formula & case & theory & remark & solution energy (rutile GeO$_{2}$ consumed, monoclinic ZrO$_{2}$ formed) [eV per Ge] \\
\hline
isolated slab with 6 metal-atom layers built from bulk P42/nmc ZrO$_{2}$ in the (101) orientation & indexed on a 3.6 × 3.6 × 5.2 Å cell, with 2 H2O taken up on each face, doped with 1 Ge for Zr per 45 Å² cell, dopants in the outermost cation layer & r2SCAN+rVV10 & not checked against measurements & -0.069 \\